In experiments on La2S3 (phase not stated), the cohesive energy is 6.04 eV per atom (heats of formation). In experiments on La2S3 (γ, I-43d), the density is 4.98 g/cm³. When La2S3 (lanthanum sulfide) (P21/m, monoclinic) is calculated with r2SCAN meta-GGA, the density is 4.53 g/cm³, the energy above competing phases is 37 meV/atom and the cohesive energy is 5.82 eV/atom. We ran Meep, on r2SCAN with the gap of G0W0@r2SCAN on SrLa2O4 (Cmce, orthorhombic) (gap: G0W0, wavelength: 193, period: 100, width: 30, height: 150) and found that its wire-grid extinction ratio at 193 nm is 6.4 dB and its wire-grid transmittance at 193 nm is 61 %. When NbTe3 (Cmcm, orthorhombic) is calculated with r2SCAN+rVV10, the exfoliation energy is 29.2 meV/Å². We ran r2SCAN meta-GGA on Nb3Ni (Pm-3n) and found that its density is 8.60 g/cm³, its energy above competing phases is 59 meV/atom, its cohesive energy is 6.05 eV/atom and its states at Fermi level is 0.95 per eV per atom. When stannite CuZn2GaSe4 (I-42m) is calculated with r2SCAN meta-GGA, the lattice thermal conductivity along a at 300 K by the Boltzmann equation in r2SCAN is 9.19 W/(m K), the lattice thermal conductivity along b at 300 K by the Boltzmann equation in r2SCAN is 9.19 W/(m K), the lattice thermal conductivity along c at 300 K by the Boltzmann equation in r2SCAN is 9.86 W/(m K), the free path beyond which half of the heat is carried at 300 K by the Boltzmann equation in r2SCAN is 141.4 nm, the mean lattice thermal conductivity with one isotope of each element at 300 K by the Boltzmann equation in r2SCAN is 9.58 W/(m K) and the share of the heat-carrying phonons' scattering that is by four-phonon collisions at 300 K by the Boltzmann equation in r2SCAN is 13.1 %. We ran r2SCAN meta-GGA on Sc2HfN (P63/mmc, hexagonal) and found that its root-mean-square Fermi velocity is 2.03 10⁵ m/s, its plasma frequency along a is 2.33 eV, its plasma frequency along b is 2.33 eV and its plasma frequency along c is 1.75 eV. We ran HSE06 hybrid DFT on SrPrCoO4 (I4mm, tetragonal) (remark: 4f levels left out) and found that its calculated band gap is 2.88 eV. We ran r2SCANh on LaCu3Cr4O12 (Im-3) and found that its calculated band gap is 1.37 eV.